Relaxed structures from a DFT study of these cases:
- HfCl4 adsorbed on a full inhibitor layer of aniline (bound by aniline → C6H6N* + H*; 3.6 per nm²) on bare CoSi2(111), ending in a Si-Co-Si trilayer
- the reaction HfCl4 → HfCl3* + Cl* at a full inhibitor layer of aniline (bound by aniline → C6H6N* + H*; 3.6 per nm²) on bare CoSi2(111), ending in a Si-Co-Si trilayer
- the reaction [C6H5N]H* + HfCl4 → [C6H5N]HfCl3* + HCl at a full inhibitor layer of aniline (bound by aniline → C6H6N* + H*; 3.6 per nm²) on bare CoSi2(111), ending in a Si-Co-Si trilayer
- HfCl4 adsorbed on a full inhibitor layer of aniline (bound by aniline → C6H6N* + H*; 3.6 per nm²), less one molecule per cell, on bare CoSi2(111), ending in a Si-Co-Si trilayer
- the reaction HfCl4 → HfCl3* + Cl* at a full inhibitor layer of aniline (bound by aniline → C6H6N* + H*; 3.6 per nm²), less one molecule per cell, on bare CoSi2(111), ending in a Si-Co-Si trilayer

They can include metastable forms and reference structures, such as a clean host or a free molecule. Learned potentials proposed many of the starting structures, and made any amorphous part.

A slab (C24Cl4Co27H28HfN4Si54), relaxed in r2SCAN+rVV10 with the first 27 atoms held:
142
Lattice="11.2586 0 0 -5.6293 9.7502 0 0 0 30" pbc="T T F"
Si 0 0 6
Si 3.753 0 6
Si 7.506 0 6
Si -1.876 3.25 6
Si 1.876 3.25 6
Si 5.629 3.25 6
Si -3.753 6.5 6
Si 0 6.5 6
Si 3.753 6.5 6
Co 0 2.167 6.766
Co 3.753 2.167 6.766
Co 7.506 2.167 6.766
Co -1.876 5.417 6.766
Co 1.876 5.417 6.766
Co 5.629 5.417 6.766
Co -3.753 8.667 6.766
Co 0 8.667 6.766
Co 3.753 8.667 6.766
Si 1.876 1.083 7.532
Si 5.629 1.083 7.532
Si 9.382 1.083 7.532
Si 0 4.333 7.532
Si 3.753 4.333 7.532
Si 7.506 4.333 7.532
Si -1.876 7.583 7.532
Si 1.876 7.583 7.532
Si 5.629 7.583 7.532
Si 0.011 2.172 9.024
Si 3.741 2.187 9.03
Si 7.502 2.166 9.044
Si -1.873 5.421 9.031
Si 1.871 5.402 9.024
Si 5.654 5.413 9.032
Si -3.761 8.674 9.029
Si -0.005 8.664 9.035
Si 3.763 8.673 9.032
Co 3.769 4.351 9.843
Co -1.883 7.594 9.845
Co 1.882 7.573 9.823
Co 1.878 1.094 9.863
Co 5.605 1.089 9.853
Co 9.398 1.101 9.853
Co -0.01 4.318 9.859
Co 7.532 4.318 9.885
Co 5.626 7.576 9.86
Si 7.51 0 10.548
Si 0.005 0.003 10.63
Si 1.886 3.262 10.628
Si 5.634 3.256 10.646
Si -0.003 6.491 10.61
Si 3.743 6.508 10.644
Si 7.507 6.494 10.627
Si -1.855 3.243 10.697
Si -1.896 9.748 10.659
Si 1.868 1.148 12.127
Si 5.548 1.077 12.121
Si 9.407 1.095 12.125
Si -0.011 4.302 12.14
Si 3.783 4.395 12.087
Si 5.605 7.544 12.107
Si -1.852 7.6 12.099
Si 1.877 7.587 12.081
Si 7.556 4.284 12.163
Co 7.466 0.02 12.82
Co -0.016 6.506 12.924
Co 1.94 3.305 12.96
Co 5.622 3.259 13.016
Co 7.51 6.458 12.991
Co 5.624 9.727 12.979
Co -1.808 3.218 13.131
Co 3.714 6.518 13.053
Co -1.933 9.731 13.053
Si -3.777 8.609 13.398
Si 7.444 2.124 13.519
Si -1.827 5.432 13.53
Si 1.8 5.458 13.489
Si 0.035 8.642 13.516
Si 3.666 8.731 13.466
Si 3.775 2.226 13.576
Si 5.67 5.402 13.557
Si 0.133 2.16 13.739
H 1.982 3.965 14.401
H -3.671 7.19 14.374
H -5.004 9.231 14.377
H 5.306 3.169 14.49
N 3.496 1.024 14.874
N 8.573 2.401 14.891
N 4.543 5.907 14.866
H 9.068 1.518 15.015
H 2.496 1.048 15.075
H 4.01 5.11 15.21
N 0.352 1.851 15.501
H 7.407 4.761 15.576
H 0.318 0.863 15.729
H 0.019 4.527 15.741
C 4.61 6.888 15.911
H 2.477 7.165 15.927
C 4.165 0.509 16.029
H 6.732 6.795 16.147
H -2.825 8.606 16.137
H 5.677 2.033 16.172
C 8.394 2.957 16.186
C 7.768 4.179 16.416
C 3.42 7.448 16.385
C 5.816 7.252 16.493
C 5.266 1.131 16.606
C 0.559 2.624 16.616
C 0.34 4.014 16.641
C -1.994 9.11 16.621
H 9.335 1.259 17.092
C 8.86 2.216 17.273
C 3.448 8.366 17.424
C 5.838 8.175 17.534
Cl 3.831 4.051 17.567
C 7.624 4.643 17.718
C 5.801 0.621 17.785
H 1.156 0.919 17.782
C 0.946 1.981 17.809
C 0.433 4.707 17.833
H 0.208 5.768 17.847
C -1.453 8.604 17.792
H 2.516 8.788 17.78
H 7.109 5.576 17.902
H -4.474 8.423 18.003
C 4.659 8.737 18.001
H 6.633 1.138 18.244
H -1.875 7.709 18.237
C -0.367 9.242 18.386
C 8.731 2.695 18.567
C 8.108 3.913 18.798
H 4.679 9.442 18.825
C 1.006 2.667 18.998
C 0.769 4.05 19.032
H 0.053 8.861 19.308
H 9.114 2.108 19.395
Hf 3.213 4.953 19.646
H 7.985 4.291 19.806
H 1.24 2.136 19.912
H 0.599 4.546 19.984
Cl 5.291 5.887 20.143
Cl 1.973 6.897 20.087
Cl 3.136 3.469 21.43

A slab (C24Co27H28N4Si54), relaxed in r2SCAN+rVV10 with the first 27 atoms held:
137
Lattice="11.2586 0 0 -5.6293 9.7502 0 0 0 27.5" pbc="T T F"
Si 0 0 6
Si 3.753 0 6
Si 7.506 0 6
Si -1.876 3.25 6
Si 1.876 3.25 6
Si 5.629 3.25 6
Si -3.753 6.5 6
Si 0 6.5 6
Si 3.753 6.5 6
Co 0 2.167 6.766
Co 3.753 2.167 6.766
Co 7.506 2.167 6.766
Co -1.876 5.417 6.766
Co 1.876 5.417 6.766
Co 5.629 5.417 6.766
Co -3.753 8.667 6.766
Co 0 8.667 6.766
Co 3.753 8.667 6.766
Si 1.876 1.083 7.532
Si 5.629 1.083 7.532
Si 9.382 1.083 7.532
Si 0 4.333 7.532
Si 3.753 4.333 7.532
Si 7.506 4.333 7.532
Si -1.876 7.583 7.532
Si 1.876 7.583 7.532
Si 5.629 7.583 7.532
Si 0.008 2.168 9.027
Si 3.741 2.186 9.034
Si 7.502 2.166 9.041
Si -1.875 5.425 9.03
Si 1.871 5.405 9.027
Si 5.656 5.415 9.033
Si -3.764 8.671 9.028
Si -0.002 8.664 9.035
Si 3.763 8.673 9.032
Co 3.773 4.352 9.848
Co -1.884 7.596 9.845
Co 1.886 7.575 9.828
Co 1.878 1.088 9.86
Co 5.603 1.088 9.851
Co 9.395 1.098 9.856
Co -0.015 4.32 9.853
Co 7.533 4.322 9.879
Co 5.624 7.575 9.865
Si 0.002 0.002 10.633
Si 7.508 0.002 10.564
Si 1.882 3.261 10.609
Si 5.636 3.255 10.641
Si -0.001 6.494 10.607
Si 7.507 6.496 10.63
Si -1.857 3.24 10.694
Si 3.745 6.509 10.653
Si -1.896 9.749 10.66
Si 1.868 1.147 12.124
Si 5.557 1.07 12.116
Si 9.413 1.091 12.129
Si -0.021 4.306 12.133
Si 7.567 4.289 12.147
Si 3.801 4.398 12.099
Si 5.606 7.543 12.118
Si -1.858 7.606 12.1
Si 1.882 7.591 12.088
Co 7.469 0.023 12.841
Co 1.925 3.316 12.921
Co -0.02 6.514 12.915
Co 5.642 3.254 13.007
Co 7.508 6.457 12.998
Co 5.629 9.722 12.983
Co -1.818 3.217 13.125
Co 3.716 6.52 13.075
Co -1.931 9.733 13.064
Si -3.772 8.611 13.418
Si 3.761 2.239 13.528
Si -1.828 5.434 13.519
Si 1.794 5.46 13.479
Si 0.034 8.646 13.518
Si 3.666 8.734 13.488
Si 7.444 2.115 13.552
Si 5.665 5.397 13.566
Si 0.137 2.148 13.738
H 1.979 3.957 14.369
H -3.654 7.19 14.379
H -5.009 9.244 14.388
H 6.065 3.019 14.451
N 3.523 1.067 14.859
N 8.597 2.402 14.905
N 4.558 5.886 14.903
H 9.107 1.528 15.016
H 2.532 1.075 15.104
H 3.977 5.106 15.205
N 0.357 1.899 15.492
H -0.163 4.51 15.603
H 7.443 4.761 15.612
H 0.345 0.932 15.793
C 4.284 0.756 16.036
C 4.65 6.851 15.961
H -1.914 8.437 15.996
H 6.784 6.8 16.104
H 2.521 7.111 16.057
C 8.468 2.968 16.198
H 4.977 2.763 16.343
C 0.442 4.143 16.425
C 7.851 4.193 16.441
C 0.754 2.781 16.494
C 5.875 7.24 16.487
C 3.476 7.401 16.483
C -1.385 9.208 16.548
C 4.975 1.748 16.722
H 9.459 1.289 17.086
C 8.994 2.248 17.274
H 0.615 6.066 17.332
C 0.871 5.015 17.415
C 5.934 8.189 17.505
C 3.536 8.329 17.511
C 1.49 2.319 17.594
H 1.75 1.266 17.656
C 7.79 4.69 17.739
C -0.741 8.913 17.743
C 5.64 1.442 17.904
H 7.302 5.639 17.923
H -4.358 8.483 17.901
H 2.615 8.756 17.893
C 4.768 8.736 18.021
H -0.79 7.905 18.141
C 5.593 0.154 18.421
H 6.183 2.223 18.423
C 1.612 4.554 18.498
C 8.951 2.76 18.56
C 1.91 3.197 18.582
C 8.35 3.989 18.801
H 4.816 9.473 18.815
H 1.953 5.241 19.264
H 9.396 2.198 19.374
H 2.491 2.818 19.415
H 0.471 9.672 19.35
H 8.316 4.399 19.803

A slab (C24Cl4Co27H28HfN4Si54), relaxed in r2SCAN+rVV10 with the first 27 atoms held:
142
Lattice="11.2586 0 0 -5.6293 9.7502 0 0 0 30" pbc="T T F"
Si 0 0 6
Si 3.753 0 6
Si 7.506 0 6
Si -1.876 3.25 6
Si 1.876 3.25 6
Si 5.629 3.25 6
Si -3.753 6.5 6
Si 0 6.5 6
Si 3.753 6.5 6
Co 0 2.167 6.766
Co 3.753 2.167 6.766
Co 7.506 2.167 6.766
Co -1.876 5.417 6.766
Co 1.876 5.417 6.766
Co 5.629 5.417 6.766
Co -3.753 8.667 6.766
Co 0 8.667 6.766
Co 3.753 8.667 6.766
Si 1.876 1.083 7.532
Si 5.629 1.083 7.532
Si 9.382 1.083 7.532
Si 0 4.333 7.532
Si 3.753 4.333 7.532
Si 7.506 4.333 7.532
Si -1.876 7.583 7.532
Si 1.876 7.583 7.532
Si 5.629 7.583 7.532
Si 0.017 2.153 9.04
Si 3.768 2.163 9.034
Si 7.5 2.155 9.04
Si -1.877 5.432 9.034
Si 1.877 5.416 9.035
Si 5.644 5.404 9.034
Si -3.763 8.672 9.017
Si 0.005 8.666 9.028
Si 3.762 8.687 9.036
Co -0.012 4.317 9.831
Co 3.762 4.328 9.833
Co -1.887 7.616 9.845
Co 1.894 7.598 9.844
Co 5.625 7.574 9.829
Co 1.907 1.076 9.873
Co 5.622 1.06 9.88
Co 9.39 1.101 9.886
Co 7.527 4.321 9.856
Si 0.017 0.003 10.607
Si 7.515 0.016 10.641
Si 1.88 3.242 10.605
Si 5.632 3.244 10.616
Si -3.746 6.493 10.595
Si -0.007 6.497 10.556
Si 3.756 6.486 10.63
Si 3.752 0.011 10.684
Si -1.861 3.252 10.678
Si -0.037 4.319 12.095
Si 3.784 4.293 12.099
Si 7.548 4.323 12.113
Si 5.657 7.527 12.063
Si -1.884 7.627 12.105
Si 1.92 7.611 12.099
Si 1.948 1.123 12.187
Si 5.588 1.052 12.156
Si 9.456 1.117 12.172
Co -0.001 6.528 12.83
Co 5.632 3.231 12.937
Co 1.868 3.284 12.906
Co -5.56 9.7 12.901
Co 7.52 0.035 12.963
Co 3.739 6.469 12.981
Co 7.492 6.49 12.954
Co -1.832 3.298 13.107
Co 3.783 0.011 13.257
Si 1.803 5.457 13.385
Si 3.827 8.644 13.385
Si 7.45 2.198 13.504
Si 5.669 5.384 13.51
Si -1.83 5.495 13.478
Si 0.018 8.621 13.487
Si -3.711 8.669 13.561
Si 0.087 2.122 13.729
Si 3.729 2.226 13.817
H 1.7 4.055 14.296
H -3.928 7.15 14.342
H 5.981 3.011 14.4
H -5.128 9.251 14.354
N 4.512 5.716 14.835
N 8.475 2.571 14.913
H 4.035 4.822 14.983
H 9.1 1.79 15.095
Cl 2.857 9.195 15.19
N 0.08 1.874 15.487
N 3.462 2.785 15.511
H -0.043 4.591 15.533
H 7.106 4.859 15.549
H 2.529 3.159 15.642
H 0.236 0.908 15.75
Hf -1.547 9.123 15.913
H 5.756 1.378 16.021
H 6.257 7.518 15.994
C 4.396 6.429 16.062
C 8.103 3.074 16.197
Cl -2.247 6.882 16.259
C 7.366 4.233 16.393
H 2.494 5.505 16.434
C 0.076 4.111 16.498
C 5.346 7.325 16.543
C 0.125 2.716 16.596
C 4.014 2.469 16.729
C 3.261 6.163 16.829
C 5.111 1.595 16.878
Cl 0.481 8.337 16.852
Cl 2.263 0 17.239
H 9.025 1.393 17.161
C 8.485 2.32 17.309
H 0.034 5.969 17.54
C 0.097 4.895 17.647
C 7.028 4.633 17.681
H 2.551 3.639 17.781
H 6.459 5.542 17.82
C 5.159 7.912 17.791
C 0.163 2.151 17.883
C 3.402 2.979 17.887
H 0.111 1.076 17.981
C 3.089 6.743 18.073
C 5.555 1.269 18.175
H 5.929 8.566 18.176
H 6.424 0.64 18.278
C 8.188 2.749 18.589
H 2.203 6.507 18.649
C 4.041 7.628 18.562
C 7.448 3.906 18.783
C 0.182 4.325 18.909
C 0.204 2.937 19.016
C 3.829 2.607 19.139
C 4.904 1.731 19.296
H 8.523 2.16 19.436
H 3.92 8.084 19.537
H 7.196 4.238 19.783
H 0.194 4.95 19.794
H 0.231 2.461 19.99
H 3.313 3.002 20.007
H 5.251 1.448 20.282

A slab (C24Cl4Co27H28HfN4Si54), relaxed in r2SCAN+rVV10 with the first 27 atoms held:
142
Lattice="11.2586 0 0 -5.6293 9.7502 0 0 0 30" pbc="T T F"
Si 0 0 6
Si 3.753 0 6
Si 7.506 0 6
Si -1.876 3.25 6
Si 1.876 3.25 6
Si 5.629 3.25 6
Si -3.753 6.5 6
Si 0 6.5 6
Si 3.753 6.5 6
Co 0 2.167 6.766
Co 3.753 2.167 6.766
Co 7.506 2.167 6.766
Co -1.876 5.417 6.766
Co 1.876 5.417 6.766
Co 5.629 5.417 6.766
Co -3.753 8.667 6.766
Co 0 8.667 6.766
Co 3.753 8.667 6.766
Si 1.876 1.083 7.532
Si 5.629 1.083 7.532
Si 9.382 1.083 7.532
Si 0 4.333 7.532
Si 3.753 4.333 7.532
Si 7.506 4.333 7.532
Si -1.876 7.583 7.532
Si 1.876 7.583 7.532
Si 5.629 7.583 7.532
Si 0.005 2.159 9.038
Si 3.765 2.169 9.036
Si 7.501 2.159 9.035
Si -1.874 5.415 9.032
Si 1.874 5.42 9.035
Si 5.644 5.405 9.032
Si -3.758 8.673 9.023
Si 0 8.669 9.03
Si 3.756 8.685 9.037
Co -0.007 4.316 9.847
Co 3.764 4.337 9.835
Co -1.883 7.593 9.828
Co 5.622 7.576 9.833
Co 1.893 1.087 9.857
Co 5.626 1.074 9.868
Co 9.381 1.1 9.886
Co 7.522 4.317 9.864
Co 1.886 7.602 9.851
Si 0.011 0.006 10.608
Si 1.884 3.247 10.62
Si 5.628 3.245 10.634
Si -0.006 6.495 10.585
Si 3.75 6.499 10.636
Si 7.509 6.492 10.599
Si 7.507 0.017 10.653
Si -1.862 3.253 10.687
Si -1.88 9.749 10.655
Si 5.59 1.048 12.142
Si -0.022 4.305 12.121
Si 3.786 4.329 12.091
Si 7.536 4.315 12.123
Si 5.654 7.536 12.072
Si -1.881 7.589 12.082
Si 1.895 7.617 12.111
Si 1.913 1.128 12.152
Si 9.429 1.112 12.168
Co 1.905 3.289 12.937
Co 0 6.513 12.874
Co -5.588 9.714 12.912
Co 7.49 0.043 12.991
Co 5.606 3.239 12.983
Co 3.732 6.487 12.992
Co 7.484 6.476 12.959
Co -1.876 9.72 13.045
Co -1.837 3.277 13.105
Si 1.808 5.448 13.42
Si 3.804 8.655 13.397
Si 7.43 2.208 13.527
Si 5.653 5.39 13.536
Si -1.839 5.483 13.483
Si -0.036 8.624 13.53
Si -3.719 8.67 13.519
Si 0.098 2.133 13.724
Si 3.748 2.144 13.668
H -3.865 7.173 14.331
H 1.902 4.02 14.366
H -5.098 9.279 14.356
H 5.931 3.064 14.453
N 8.495 2.569 14.915
N 4.491 5.762 14.858
H 3.966 4.907 15.034
H 9.062 1.746 15.096
Cl 2.781 9.201 15.188
H -0.102 4.602 15.421
N 0.181 1.911 15.494
N 3.437 1.932 15.492
H 7.263 4.94 15.52
H 2.422 2.049 15.577
H 0.185 0.943 15.798
H 6.387 7.404 15.925
C 4.42 6.552 16.042
Hf -1.589 9.508 16.074
C 8.247 3.155 16.192
Cl -2.275 7.259 16.245
H 5.926 1.461 16.274
C 0.1 4.186 16.4
C 7.599 4.37 16.376
H 2.415 5.892 16.44
C 5.458 7.366 16.473
C 4.076 2.532 16.612
C 0.232 2.804 16.567
C 3.253 6.475 16.804
C 5.298 1.978 17
Cl 0.413 8.758 17.097
H 9.16 1.481 17.18
H 2.464 3.823 17.173
C 8.701 2.454 17.311
H 0.032 6.099 17.344
C 3.407 3.392 17.473
C 0.161 5.035 17.5
C 7.457 4.893 17.655
C 5.335 8.076 17.663
H 6.957 5.842 17.785
C 0.403 2.306 17.866
Cl 2.743 0.129 18.026
H 0.451 1.236 18.012
C 3.144 7.162 18
H 6.174 8.67 18
C 5.717 2.099 18.319
C 4.185 7.976 18.435
H 6.591 1.558 18.643
C 8.599 3.006 18.576
H 2.233 7.075 18.578
C 3.902 3.607 18.749
C 7.982 4.235 18.755
C 0.378 4.533 18.778
C 0.49 3.157 18.95
C 5.016 2.907 19.197
H 8.998 2.462 19.424
H 3.372 4.281 19.41
H 4.103 8.519 19.369
H 0.424 5.203 19.628
H 7.898 4.671 19.743
H 0.637 2.738 19.94
H 5.351 3.008 20.221

A slab (C24Co27H28N4Si54), relaxed in r2SCAN+rVV10 with the first 27 atoms held:
137
Lattice="11.2586 0 0 -5.6293 9.7502 0 0 0 27.5" pbc="T T F"
Si 0 0 6
Si 3.753 0 6
Si 7.506 0 6
Si -1.876 3.25 6
Si 1.876 3.25 6
Si 5.629 3.25 6
Si -3.753 6.5 6
Si 0 6.5 6
Si 3.753 6.5 6
Co 0 2.167 6.766
Co 3.753 2.167 6.766
Co 7.506 2.167 6.766
Co -1.876 5.417 6.766
Co 1.876 5.417 6.766
Co 5.629 5.417 6.766
Co -3.753 8.667 6.766
Co 0 8.667 6.766
Co 3.753 8.667 6.766
Si 1.876 1.083 7.532
Si 5.629 1.083 7.532
Si 9.382 1.083 7.532
Si 0 4.333 7.532
Si 3.753 4.333 7.532
Si 7.506 4.333 7.532
Si -1.876 7.583 7.532
Si 1.876 7.583 7.532
Si 5.629 7.583 7.532
Si -0.001 2.174 9.029
Si 7.526 2.181 9.045
Si -1.871 5.41 9.025
Si 1.869 5.397 9.028
Si 5.65 5.415 9.041
Si 0.008 8.647 9.042
Si -3.774 8.665 9.034
Si 3.767 8.671 9.04
Si 3.745 2.185 9.053
Co 1.863 1.093 9.846
Co 5.636 1.089 9.82
Co -1.887 7.575 9.811
Co 1.899 7.559 9.833
Co 9.399 1.1 9.86
Co -0.015 4.318 9.851
Co 7.536 4.334 9.878
Co 3.763 4.354 9.854
Co 5.619 7.572 9.883
Si 3.744 0.004 10.558
Si 1.882 3.255 10.62
Si 5.634 3.255 10.611
Si -3.753 6.5 10.64
Si -0.004 6.492 10.597
Si 1.888 9.745 10.552
Si 0.004 0.004 10.65
Si -1.858 3.241 10.696
Si 3.755 6.495 10.695
Si 5.585 1.08 12.105
Si 9.424 1.089 12.145
Si 1.872 1.157 12.146
Si -0.031 4.308 12.13
Si 3.805 4.32 12.129
Si 7.572 4.312 12.146
Si -1.877 7.592 12.059
Si 1.892 7.586 12.099
Si 5.619 7.557 12.155
Co 3.737 0.016 12.834
Co 7.494 0.01 12.824
Co 5.67 3.241 12.94
Co 1.9 3.314 12.929
Co -0.026 6.517 12.892
Co -3.747 6.494 13.007
Co 5.636 9.723 12.982
Co -1.833 3.229 13.126
Co 3.71 6.482 13.1
Si -1.836 5.456 13.508
Si 1.775 5.463 13.487
Si -3.68 8.703 13.501
Si -0.027 8.666 13.458
Si 3.688 8.707 13.515
Si 7.44 2.104 13.564
Si 5.68 5.39 13.559
Si 0.115 2.147 13.746
Si 3.73 2.155 13.717
H 6.083 3.005 14.4
H 1.847 4.005 14.367
H -3.591 7.246 14.392
H -5.015 9.297 14.387
N 8.569 2.452 14.914
N 4.526 5.704 14.898
H 9.112 1.606 15.081
H 4.042 4.828 15.101
H 5.6 0.543 15.296
N 0.28 1.943 15.504
N 3.65 2.364 15.471
H -0.284 4.563 15.485
H 7.447 4.873 15.468
H 0.517 0.995 15.769
H 2.802 2.803 15.811
H 6.386 7.435 15.824
C 4.451 6.546 16.046
C 8.351 3.06 16.185
C 5.428 0.912 16.298
C 7.756 4.309 16.338
C 0.095 4.191 16.429
C 5.472 7.421 16.398
C 4.441 1.879 16.51
C 0.432 2.837 16.554
H 2.505 5.791 16.569
C 3.303 6.476 16.837
H 9.22 1.38 17.201
H 1.269 9.372 17.152
C 8.77 2.361 17.317
C 6.149 0.382 17.356
H -0.134 6.078 17.397
C 0.166 5.042 17.522
C 5.327 8.247 17.507
C 7.602 4.853 17.607
H 7.138 5.826 17.712
C 0.9 2.384 17.797
C 4.259 2.361 17.815
H -5.119 8.91 17.782
H 1.212 1.35 17.901
C 3.167 7.299 17.944
H 3.537 3.15 17.991
C 4.173 8.203 18.279
H 2.266 7.233 18.542
C 8.626 2.916 18.578
C 5.921 0.82 18.654
C 8.042 4.166 18.73
C 0.6 4.577 18.759
C 4.985 1.828 18.868
C 0.972 3.242 18.882
H 4.065 8.851 19.141
H 8.975 2.365 19.443
H 6.486 0.411 19.482
H 0.642 5.24 19.614
H 7.931 4.603 19.715
H 1.331 2.861 19.832
H 4.824 2.216 19.868

A slab (C24Cl3Co27H27HfN4Si54), relaxed in r2SCAN+rVV10 with the first 27 atoms held:
140
Lattice="11.2586 0 0 -5.6293 9.7502 0 0 0 30" pbc="T T F"
Si 0 0 6
Si 3.753 0 6
Si 7.506 0 6
Si -1.876 3.25 6
Si 1.876 3.25 6
Si 5.629 3.25 6
Si -3.753 6.5 6
Si 0 6.5 6
Si 3.753 6.5 6
Co 0 2.167 6.766
Co 3.753 2.167 6.766
Co 7.506 2.167 6.766
Co -1.876 5.417 6.766
Co 1.876 5.417 6.766
Co 5.629 5.417 6.766
Co -3.753 8.667 6.766
Co 0 8.667 6.766
Co 3.753 8.667 6.766
Si 1.876 1.083 7.532
Si 5.629 1.083 7.532
Si 9.382 1.083 7.532
Si 0 4.333 7.532
Si 3.753 4.333 7.532
Si 7.506 4.333 7.532
Si -1.876 7.583 7.532
Si 1.876 7.583 7.532
Si 5.629 7.583 7.532
Si 0.032 2.168 9.018
Si 7.506 2.192 9.031
Si -1.894 5.39 9.041
Si 1.876 5.36 9.026
Si 5.634 5.41 9.037
Si -3.775 8.681 9.033
Si -0.017 8.668 9.032
Si 3.804 8.693 9.02
Si 3.753 2.178 9.054
Co 1.905 7.55 9.778
Co -1.888 7.58 9.833
Co 1.88 1.096 9.869
Co 5.645 1.076 9.916
Co 9.415 1.142 9.852
Co -0.014 4.291 9.875
Co 3.754 4.339 9.858
Co 7.507 4.317 9.893
Co 5.617 7.588 9.851
Si 0.01 6.48 10.425
Si 1.935 9.712 10.353
Si 0.009 0.018 10.643
Si 3.724 0.002 10.643
Si 7.485 6.497 10.608
Si 1.887 3.243 10.682
Si -1.88 3.28 10.719
Si 5.611 3.268 10.669
Si 3.76 6.492 10.651
Si 1.898 7.617 12.036
Si 9.44 1.181 12.135
Si 3.758 4.382 12.116
Si -1.96 7.567 12.098
Si 5.582 7.583 12.1
Si 1.871 1.131 12.187
Si 5.433 1.167 12.209
Si -0.044 4.285 12.175
Si 7.513 4.332 12.17
Co 7.449 0.105 12.552
Co -0.002 6.532 12.657
Co 1.923 3.287 13.025
Co 5.547 3.296 13.039
Co 7.422 6.492 12.95
Co -1.946 9.704 13.028
Co 5.586 9.746 12.97
Co 3.671 6.565 13.067
Co -1.842 3.299 13.17
Si 0.027 8.685 13.296
Si 7.398 2.171 13.449
Si 1.777 5.466 13.378
Si 3.617 8.787 13.366
Si 5.627 5.43 13.59
Si -1.846 5.565 13.602
Si -3.795 8.66 13.567
Si 0.103 2.145 13.823
Si 3.72 2.12 13.915
H 1.821 4.068 14.413
H -3.951 7.134 14.361
H -5.137 9.245 14.386
H 5.766 3.48 14.514
N 8.453 2.359 14.872
N 4.486 5.921 14.874
H 9 1.505 14.969
H 3.987 5.074 15.149
N 3.878 1.718 15.642
N 0.208 1.807 15.555
H 7.389 4.741 15.646
Cl -1.603 6.528 15.613
Hf -1.719 9.465 15.575
Cl 0.665 9.11 15.749
H 0.326 0.823 15.761
H -0.215 4.428 15.751
H 2.291 6.83 15.942
C 4.433 6.808 16.004
C 8.222 2.84 16.193
H 2.773 4.094 16.307
H 6.553 6.948 16.341
C 7.68 4.092 16.462
C 3.17 7.154 16.487
C 0.352 2.593 16.693
C 0.1 3.965 16.676
C 5.566 7.23 16.686
C 4.111 2.488 16.797
H 9.022 1.033 17.038
C 3.489 3.717 17.028
C 8.612 2.016 17.25
H 5.468 1.04 17.646
C 3.036 7.89 17.652
Cl -2.638 8.885 17.687
C 4.933 1.968 17.809
C 7.597 4.537 17.774
C 0.184 4.71 17.844
H -0.048 5.769 17.81
H 0.937 0.93 17.923
C 0.718 1.991 17.905
C 5.422 7.972 17.856
H 7.199 5.522 17.979
H 2.046 8.138 18.017
C 3.669 4.387 18.232
C 4.167 8.302 18.345
H 3.16 5.326 18.393
H 6.308 8.27 18.398
C 8.533 2.47 18.555
C 8.041 3.742 18.821
C 5.075 2.62 19.021
C 0.534 4.107 19.046
C 0.806 2.742 19.064
C 4.447 3.839 19.241
H 4.074 8.874 19.261
H 8.881 1.837 19.362
H 5.699 2.179 19.788
H 7.996 4.11 19.838
H 1.1 2.257 19.988
H 0.596 4.692 19.955
H 4.562 4.357 20.185
